Relaxed structures from a DFT study of these cases:
- a 2-atom Ni cluster on W(110), with half a layer of O in threefold hollows (2×1)
- a single Ni adatom on W(110), with half a layer of O in threefold hollows (2×1)
- a 3-atom Ni cluster on W(110), with half a layer of O in threefold hollows (2×1)
- a 4-atom Ni cluster on W(110), with half a layer of O in threefold hollows (2×1)
- a 5-atom Ni cluster on W(110), with half a layer of O in threefold hollows (2×1)
- a 6-atom Ni cluster on W(110), with half a layer of O in threefold hollows (2×1)

They can include metastable forms and reference structures, such as a clean host or a free molecule. Learned potentials proposed many of the starting structures, and made any amorphous part.

A slab (Ni5O8W64), relaxed in RPBE with the first 32 atoms held:
77
Lattice="10.9511 0 0 -3.6504 10.3248 0 0 0 26.4" pbc="T T F"
W 0.913 1.291 2
W 3.65 1.291 2
W 6.388 1.291 2
W 9.126 1.291 2
W 0 3.872 2
W 2.738 3.872 2
W 5.476 3.872 2
W 8.213 3.872 2
W -0.913 6.453 2
W 1.825 6.453 2
W 4.563 6.453 2
W 7.301 6.453 2
W -1.825 9.034 2
W 0.913 9.034 2
W 3.65 9.034 2
W 6.388 9.034 2
W 0 0 4.235
W 2.738 0 4.235
W 5.476 0 4.235
W 8.213 0 4.235
W -0.913 2.581 4.235
W 1.825 2.581 4.235
W 4.563 2.581 4.235
W 7.301 2.581 4.235
W -1.825 5.162 4.235
W 0.913 5.162 4.235
W 3.65 5.162 4.235
W 6.388 5.162 4.235
W -2.738 7.744 4.235
W 0 7.744 4.235
W 2.738 7.744 4.235
W 5.476 7.744 4.235
W 0.905 1.312 6.543
W 3.629 1.307 6.486
W 6.388 1.279 6.533
W 9.123 1.286 6.541
W -0.025 3.881 6.549
W 2.698 3.893 6.488
W 5.46 3.861 6.528
W 8.193 3.855 6.517
W 4.552 6.443 6.517
W 7.277 6.444 6.5
W -0.911 6.478 6.529
W 1.783 6.472 6.515
W 3.659 9.031 6.54
W 6.386 9.041 6.531
W -1.817 9.057 6.547
W 0.892 9.053 6.509
W 5.434 0.105 8.713
W 4.464 2.661 8.705
W 3.549 5.239 8.7
W 9.012 5.25 8.723
W 2.697 7.849 8.705
W 8.145 7.775 8.741
W 2.783 0.049 8.818
W -0.002 0.09 8.822
W 7.318 2.478 8.835
W 1.824 2.623 8.787
W 9.957 2.679 8.834
W 6.379 5.046 8.835
W 5.477 7.639 8.81
W 0.904 5.224 8.889
W 0.068 7.829 8.918
W 4.647 10.254 8.85
O 6.836 0.831 10.008
O 1.452 1.044 10.035
O 5.824 3.362 10.006
O 0.485 3.524 10.044
O 4.936 5.955 9.996
O 4.076 8.576 10.015
O 0.769 6.542 10.446
O -0.206 9.286 10.416
Ni 6.725 8.863 10.645
Ni 8.381 4.027 10.653
Ni 7.597 6.46 10.735
Ni -1.015 6.113 10.802
Ni -1.859 8.496 10.831

A slab (Ni5O8W64, net moment 0.8 μB), relaxed in RPBE with the first 32 atoms held:
77
Lattice="10.9511 0 0 -3.6504 10.3248 0 0 0 26.4" pbc="T T F"
W 0.913 1.291 2
W 3.65 1.291 2
W 6.388 1.291 2
W 9.126 1.291 2
W 0 3.872 2
W 2.738 3.872 2
W 5.476 3.872 2
W 8.213 3.872 2
W -0.913 6.453 2
W 1.825 6.453 2
W 4.563 6.453 2
W 7.301 6.453 2
W -1.825 9.034 2
W 0.913 9.034 2
W 3.65 9.034 2
W 6.388 9.034 2
W 0 0 4.235
W 2.738 0 4.235
W 5.476 0 4.235
W 8.213 0 4.235
W -0.913 2.581 4.235
W 1.825 2.581 4.235
W 4.563 2.581 4.235
W 7.301 2.581 4.235
W -1.825 5.162 4.235
W 0.913 5.162 4.235
W 3.65 5.162 4.235
W 6.388 5.162 4.235
W -2.738 7.744 4.235
W 0 7.744 4.235
W 2.738 7.744 4.235
W 5.476 7.744 4.235
W 3.608 1.306 6.488
W 6.373 1.282 6.523
W 9.098 1.276 6.516
W -0.002 3.896 6.539
W 2.71 3.882 6.501
W 5.47 3.864 6.52
W 8.197 3.889 6.535
W 4.571 6.448 6.544
W -0.909 6.477 6.545
W 1.812 6.472 6.488
W 3.644 9.026 6.53
W 6.374 9.033 6.534
W -1.837 9.055 6.534
W 0.896 9.054 6.474
W 0.885 1.302 6.553
W 7.305 6.451 6.555
W 5.361 0.068 8.707
W 9.898 2.65 8.717
W 4.445 2.657 8.701
W 3.608 5.271 8.702
W 2.669 7.838 8.714
W 2.718 0.027 8.784
W 10.854 0.106 8.834
W 7.258 2.48 8.814
W 0.965 5.193 8.806
W 5.53 7.68 8.846
W 0.029 7.782 8.774
W 8.156 7.867 8.789
W 4.56 10.236 8.839
W 1.829 2.628 8.89
W 6.427 5.069 8.863
W -1.8 5.258 8.873
O 6.711 0.796 9.994
O 1.375 0.933 10.048
O 5.806 3.369 10.01
O 4.961 5.999 10.014
O 4.07 8.583 10.007
O -1.327 8.722 9.999
O -0.285 6.247 10.053
O 1.57 3.974 10.428
Ni 7.64 6.289 10.65
Ni 9.326 1.423 10.686
Ni 8.349 3.81 10.712
Ni -0.204 3.581 10.787
Ni 9.397 2.858 12.565

A slab (Ni6O8W64, net moment 3.2 μB), relaxed in r2SCAN+rVV10 with the first 32 atoms held:
78
Lattice="10.9511 0 0 -3.6504 10.3248 0 0 0 26.4" pbc="T T F"
W 0.913 1.291 2
W 3.65 1.291 2
W 6.388 1.291 2
W 9.126 1.291 2
W 0 3.872 2
W 2.738 3.872 2
W 5.476 3.872 2
W 8.213 3.872 2
W -0.913 6.453 2
W 1.825 6.453 2
W 4.563 6.453 2
W 7.301 6.453 2
W -1.825 9.034 2
W 0.913 9.034 2
W 3.65 9.034 2
W 6.388 9.034 2
W 0 0 4.235
W 2.738 0 4.235
W 5.476 0 4.235
W 8.213 0 4.235
W -0.913 2.581 4.235
W 1.825 2.581 4.235
W 4.563 2.581 4.235
W 7.301 2.581 4.235
W -1.825 5.162 4.235
W 0.913 5.162 4.235
W 3.65 5.162 4.235
W 6.388 5.162 4.235
W -2.738 7.744 4.235
W 0 7.744 4.235
W 2.738 7.744 4.235
W 5.476 7.744 4.235
W 9.107 1.302 6.448
W 8.202 3.891 6.442
W 7.284 6.472 6.441
W 6.363 9.05 6.449
W 0.906 1.271 6.47
W 3.641 1.302 6.484
W 6.381 1.33 6.496
W 0 3.863 6.491
W 2.732 3.884 6.49
W 5.471 3.909 6.498
W -0.921 6.436 6.471
W 1.814 6.459 6.488
W 4.551 6.49 6.489
W -1.838 9.013 6.467
W 0.901 9.04 6.494
W 3.623 9.061 6.522
W 10.849 0.066 8.642
W 9.955 2.656 8.643
W 9.047 5.226 8.638
W 8.101 7.803 8.635
W 8.227 0.002 8.715
W 5.374 0.162 8.735
W 1.803 2.451 8.711
W 7.325 2.598 8.69
W 4.483 2.708 8.733
W 6.408 5.188 8.694
W 3.593 5.316 8.714
W -0.005 7.61 8.721
W 5.47 7.756 8.706
W -0.936 10.188 8.691
W 0.969 5.064 8.755
W 2.62 7.858 8.759
O 1.34 0.785 9.923
O 0.408 3.387 9.899
O -0.495 5.969 9.87
O 5.069 6.147 9.896
O -1.441 8.52 9.889
O 4.099 8.692 9.898
O 7.013 1.007 9.995
O 6.102 3.613 9.977
Ni 3.415 1.316 10.55
Ni 2.863 3.827 10.458
Ni 0.743 9.195 10.482
Ni 5.609 0.78 11.289
Ni 4.914 2.977 11.349
Ni 3.986 1.42 12.737

A slab (Ni6O8W64), relaxed in r2SCAN+rVV10 with the first 32 atoms held:
78
Lattice="10.9511 0 0 -3.6504 10.3248 0 0 0 26.4" pbc="T T F"
W 0.913 1.291 2
W 3.65 1.291 2
W 6.388 1.291 2
W 9.126 1.291 2
W 0 3.872 2
W 2.738 3.872 2
W 5.476 3.872 2
W 8.213 3.872 2
W -0.913 6.453 2
W 1.825 6.453 2
W 4.563 6.453 2
W 7.301 6.453 2
W -1.825 9.034 2
W 0.913 9.034 2
W 3.65 9.034 2
W 6.388 9.034 2
W 0 0 4.235
W 2.738 0 4.235
W 5.476 0 4.235
W 8.213 0 4.235
W -0.913 2.581 4.235
W 1.825 2.581 4.235
W 4.563 2.581 4.235
W 7.301 2.581 4.235
W -1.825 5.162 4.235
W 0.913 5.162 4.235
W 3.65 5.162 4.235
W 6.388 5.162 4.235
W -2.738 7.744 4.235
W 0 7.744 4.235
W 2.738 7.744 4.235
W 5.476 7.744 4.235
W 3.639 1.272 6.436
W 7.271 6.488 6.449
W 0.899 9.011 6.445
W 0.902 1.277 6.453
W 6.399 1.313 6.513
W 9.094 1.33 6.466
W 0.004 3.868 6.49
W 2.743 3.865 6.476
W 5.486 3.89 6.523
W 8.19 3.907 6.458
W -0.92 6.441 6.471
W 1.827 6.426 6.466
W 4.559 6.473 6.512
W -1.84 9.017 6.462
W 3.646 9.044 6.536
W 6.35 9.066 6.458
W 10.885 0.12 8.618
W -0.958 2.718 8.64
W 9.077 5.271 8.625
W 8.103 7.851 8.63
W 1.726 10.291 8.644
W 1.834 2.469 8.682
W 4.483 2.518 8.658
W 0.994 5.084 8.742
W 6.43 5.254 8.747
W 0.007 7.622 8.71
W 2.579 7.702 8.689
W -0.92 10.213 8.683
W 8.283 0.131 8.813
W 7.382 2.721 8.837
W 3.659 5.199 8.767
W 5.505 7.842 8.778
O 1.349 0.802 9.892
O 0.49 3.424 9.917
O -0.475 5.982 9.867
O 5.028 6.25 9.943
O -1.383 8.549 9.896
O 7.73 1.419 10.334
O 6.819 4.073 10.327
O 4.822 9.02 10.268
Ni 2.698 3.791 10.524
Ni 3.011 9.165 10.51
Ni 5.888 1.272 10.576
Ni 3.556 1.422 10.603
Ni 5.037 3.692 10.601
Ni 0.676 9.309 10.562

A slab (Ni6O8W64, net moment 2.8 μB), relaxed in r2SCAN+rVV10 with the first 32 atoms held:
78
Lattice="10.9511 0 0 -3.6504 10.3248 0 0 0 26.4" pbc="T T F"
W 0.913 1.291 2
W 3.65 1.291 2
W 6.388 1.291 2
W 9.126 1.291 2
W 0 3.872 2
W 2.738 3.872 2
W 5.476 3.872 2
W 8.213 3.872 2
W -0.913 6.453 2
W 1.825 6.453 2
W 4.563 6.453 2
W 7.301 6.453 2
W -1.825 9.034 2
W 0.913 9.034 2
W 3.65 9.034 2
W 6.388 9.034 2
W 0 0 4.235
W 2.738 0 4.235
W 5.476 0 4.235
W 8.213 0 4.235
W -0.913 2.581 4.235
W 1.825 2.581 4.235
W 4.563 2.581 4.235
W 7.301 2.581 4.235
W -1.825 5.162 4.235
W 0.913 5.162 4.235
W 3.65 5.162 4.235
W 6.388 5.162 4.235
W -2.738 7.744 4.235
W 0 7.744 4.235
W 2.738 7.744 4.235
W 5.476 7.744 4.235
W 9.109 1.294 6.431
W 8.19 3.885 6.434
W 7.283 6.472 6.442
W 6.376 9.045 6.441
W 0.904 1.285 6.484
W 3.636 1.298 6.501
W 6.375 1.312 6.492
W -0.015 3.864 6.471
W 2.722 3.877 6.497
W 5.455 3.899 6.508
W -0.922 6.457 6.488
W 1.82 6.456 6.488
W 4.552 6.47 6.515
W -1.834 9.039 6.488
W 0.898 9.037 6.468
W 3.655 9.055 6.47
W 10.867 0.074 8.631
W 9.911 2.659 8.626
W 9.029 5.253 8.624
W 8.142 7.837 8.643
W 5.42 0.053 8.685
W 1.779 2.527 8.736
W 7.332 2.558 8.679
W 0.878 5.107 8.729
W 6.4 5.16 8.692
W 0.037 7.696 8.737
W 5.505 7.72 8.708
W 2.691 7.873 8.679
W 4.591 10.315 8.69
W 4.45 2.647 8.76
W 3.535 5.199 8.799
W -0.888 10.278 8.767
O 1.284 0.835 9.882
O 6.888 0.919 9.884
O -0.568 6.024 9.889
O -1.393 8.604 9.876
O 4.168 8.7 9.872
O 0.267 3.369 9.967
O 6.189 3.577 9.991
O 5.136 6.12 9.978
Ni 1.998 6.549 10.474
Ni 4.324 1.001 10.643
Ni 3.174 2.942 10.843
Ni 1.483 4.333 11.061
Ni 3.754 5.092 11.217
Ni 5.284 3.136 11.57

A slab (Ni6O8W64, net moment 3.3 μB), relaxed in r2SCAN+rVV10 with the first 32 atoms held:
78
Lattice="10.9511 0 0 -3.6504 10.3248 0 0 0 26.4" pbc="T T F"
W 0.913 1.291 2
W 3.65 1.291 2
W 6.388 1.291 2
W 9.126 1.291 2
W 0 3.872 2
W 2.738 3.872 2
W 5.476 3.872 2
W 8.213 3.872 2
W -0.913 6.453 2
W 1.825 6.453 2
W 4.563 6.453 2
W 7.301 6.453 2
W -1.825 9.034 2
W 0.913 9.034 2
W 3.65 9.034 2
W 6.388 9.034 2
W 0 0 4.235
W 2.738 0 4.235
W 5.476 0 4.235
W 8.213 0 4.235
W -0.913 2.581 4.235
W 1.825 2.581 4.235
W 4.563 2.581 4.235
W 7.301 2.581 4.235
W -1.825 5.162 4.235
W 0.913 5.162 4.235
W 3.65 5.162 4.235
W 6.388 5.162 4.235
W -2.738 7.744 4.235
W 0 7.744 4.235
W 2.738 7.744 4.235
W 5.476 7.744 4.235
W 9.107 1.301 6.434
W 8.2 3.893 6.438
W 7.285 6.47 6.437
W 6.365 9.04 6.432
W 0.909 1.273 6.479
W 3.638 1.301 6.5
W 6.381 1.327 6.49
W 0.002 3.865 6.491
W 2.726 3.88 6.492
W 5.468 3.907 6.503
W -0.92 6.444 6.476
W 1.812 6.457 6.49
W 4.553 6.484 6.486
W -1.832 9.025 6.485
W 0.896 9.041 6.503
W 3.627 9.054 6.508
W 10.819 0.054 8.626
W 9.948 2.658 8.622
W 9.048 5.233 8.632
W 8.106 7.803 8.632
W 5.388 0.138 8.717
W 1.808 2.467 8.734
W 7.332 2.595 8.688
W 4.48 2.696 8.724
W 6.414 5.181 8.7
W 3.601 5.307 8.709
W -0.005 7.626 8.737
W 5.476 7.746 8.697
W 4.584 10.314 8.693
W 0.974 5.065 8.763
W 2.629 7.851 8.76
W -0.939 10.217 8.762
O 0.357 3.395 9.905
O -0.487 5.978 9.865
O 5.076 6.143 9.894
O -1.461 8.528 9.893
O 4.116 8.684 9.893
O 1.171 0.73 9.989
O 7.092 1.017 10.001
O 6.157 3.612 10.002
Ni 2.943 3.785 10.488
Ni 0.946 9.133 10.489
Ni 3.898 1.202 10.579
Ni 5.904 0.657 11.415
Ni 1.901 1.802 11.36
Ni 5.007 2.998 11.383

A slab (Ni6O8W64, net moment 2.2 μB), relaxed in RPBE with the first 32 atoms held:
78
Lattice="10.9511 0 0 -3.6504 10.3248 0 0 0 26.4" pbc="T T F"
W 0.913 1.291 2
W 3.65 1.291 2
W 6.388 1.291 2
W 9.126 1.291 2
W 0 3.872 2
W 2.738 3.872 2
W 5.476 3.872 2
W 8.213 3.872 2
W -0.913 6.453 2
W 1.825 6.453 2
W 4.563 6.453 2
W 7.301 6.453 2
W -1.825 9.034 2
W 0.913 9.034 2
W 3.65 9.034 2
W 6.388 9.034 2
W 0 0 4.235
W 2.738 0 4.235
W 5.476 0 4.235
W 8.213 0 4.235
W -0.913 2.581 4.235
W 1.825 2.581 4.235
W 4.563 2.581 4.235
W 7.301 2.581 4.235
W -1.825 5.162 4.235
W 0.913 5.162 4.235
W 3.65 5.162 4.235
W 6.388 5.162 4.235
W -2.738 7.744 4.235
W 0 7.744 4.235
W 2.738 7.744 4.235
W 5.476 7.744 4.235
W 0.908 1.29 6.532
W 6.372 1.31 6.539
W 9.108 1.298 6.47
W -0.011 3.867 6.521
W 8.186 3.885 6.473
W -0.919 6.456 6.534
W 1.821 6.454 6.544
W 7.28 6.472 6.483
W -1.833 9.04 6.532
W 0.897 9.038 6.516
W 6.375 9.047 6.477
W 3.653 9.052 6.515
W 3.635 1.301 6.553
W 2.725 3.88 6.56
W 5.451 3.894 6.567
W 4.553 6.465 6.568
W 10.865 0.078 8.706
W 9.908 2.664 8.701
W 9.025 5.257 8.696
W 8.141 7.845 8.715
W 5.42 0.058 8.769
W 1.776 2.534 8.845
W 7.32 2.566 8.769
W 0.875 5.112 8.839
W 6.393 5.16 8.785
W 0.029 7.702 8.829
W 5.501 7.729 8.788
W 2.691 7.871 8.762
W 4.587 10.319 8.767
W 4.441 2.638 8.883
W 3.538 5.207 8.929
W -0.899 10.282 8.857
O 1.265 0.828 10.007
O 6.911 0.924 10.006
O -0.601 6.02 10.011
O -1.402 8.604 10.002
O 4.182 8.713 9.995
O 0.239 3.362 10.096
O 5.173 6.156 10.108
O 6.266 3.611 10.16
Ni 1.966 6.61 10.635
Ni 4.344 0.944 10.805
Ni 3.176 2.924 11.023
Ni 1.449 4.349 11.239
Ni 3.727 5.129 11.416
Ni 5.328 3.115 11.737

A slab (Ni6O8W64, net moment 2.7 μB), relaxed in RPBE with the first 32 atoms held:
78
Lattice="10.9511 0 0 -3.6504 10.3248 0 0 0 26.4" pbc="T T F"
W 0.913 1.291 2
W 3.65 1.291 2
W 6.388 1.291 2
W 9.126 1.291 2
W 0 3.872 2
W 2.738 3.872 2
W 5.476 3.872 2
W 8.213 3.872 2
W -0.913 6.453 2
W 1.825 6.453 2
W 4.563 6.453 2
W 7.301 6.453 2
W -1.825 9.034 2
W 0.913 9.034 2
W 3.65 9.034 2
W 6.388 9.034 2
W 0 0 4.235
W 2.738 0 4.235
W 5.476 0 4.235
W 8.213 0 4.235
W -0.913 2.581 4.235
W 1.825 2.581 4.235
W 4.563 2.581 4.235
W 7.301 2.581 4.235
W -1.825 5.162 4.235
W 0.913 5.162 4.235
W 3.65 5.162 4.235
W 6.388 5.162 4.235
W -2.738 7.744 4.235
W 0 7.744 4.235
W 2.738 7.744 4.235
W 5.476 7.744 4.235
W 0.91 1.274 6.519
W 3.642 1.301 6.545
W 6.377 1.326 6.548
W 9.104 1.303 6.486
W 0.001 3.864 6.538
W 2.734 3.882 6.546
W 5.468 3.903 6.549
W 8.198 3.89 6.481
W -0.921 6.439 6.518
W 1.811 6.46 6.539
W 4.55 6.486 6.532
W 7.281 6.47 6.474
W -1.835 9.019 6.517
W 0.898 9.042 6.55
W 6.362 9.05 6.485
W 3.621 9.058 6.569
W 10.845 0.07 8.715
W 9.951 2.659 8.717
W 9.044 5.232 8.712
W 8.096 7.804 8.706
W 8.224 0.01 8.795
W 5.373 0.164 8.843
W 1.803 2.463 8.816
W 7.319 2.604 8.78
W 0.954 5.073 8.844
W 6.4 5.192 8.774
W 3.586 5.311 8.801
W -0.02 7.621 8.814
W 5.46 7.76 8.783
W -0.933 10.2 8.805
W 4.479 2.709 8.855
W 2.618 7.86 8.85
O 1.306 0.786 10.045
O 0.375 3.387 10.02
O -0.508 5.971 9.997
O 5.076 6.159 10.015
O -1.489 8.513 10.006
O 4.11 8.697 10.02
O 7.085 1.03 10.143
O 6.149 3.65 10.119
Ni 2.885 3.858 10.629
Ni 0.853 9.134 10.643
Ni 3.458 1.299 10.743
Ni 5.689 0.761 11.464
Ni 4.962 3.01 11.527
Ni 4.086 1.433 12.988
